Simulation summary

lithium thiophosphate(100) slab (I-42m), slab thickness = 13.9 Å by PBEsol0 -> electron affinity (EA) 2.96 eV
Ge1 Si1 W1 (C2/m) by PBEsol -> D(E) averaged from about 0.4 eV below to about 0.4 eV above E_F 0.189 states/eV per atom
B4 Ge1 Li1 (Pmmm), neutral Li on the Ge site (Li_{Ge}), 24 atoms per supercell, pure elements as reference by r2SCAN (remark: doubtful: it includes the strain energy of another functional's geometry) -> defect formation energy -2.08 eV
cubic lithium antimonide, neutral Sb monovacancy (V_{Sb}), Li-rich environment, 32 atoms per supercell by SevenNet-0 (machine-learned potential) -> defect formation energy 0.00 eV
Ge2 Ni3 Pd1 Si2 (Pm) by PBE -> D(E) averaged from about 0.4 eV below to about 0.4 eV above E_F 0.316 states/eV per atom
PdCuSi2Ge2 (R3m), In substituting for Si (10-fold site), 1 in 8 by PBE -> D(E) averaged from about 0.4 eV below to about 0.4 eV above E_F 0.352 states/eV per atom
C1 N1 Nb2 (P-6m2) by optB88-vdW -> D(E) averaged from about 0.2 eV below to about 0.2 eV above E_F 0.495 states/eV per atom, mean carrier speed at the Fermi energy 3.685 10⁵ m/s
Mo1 N2 V1(11-20) slab (P-6m2), slab thickness = 7.1 Å by PBEsol -> average nearest-neighbor distance 1.992 Å, vertical distance between the film's topmost and bottommost nuclei 5.677 Å, shortest interatomic distance d_min 1.887 Å